PET-OMat-S (machine-learned potential) run on monoclinic Mo1 V9 W1 in Cm, no. 8 finished: B0 = 184 GPa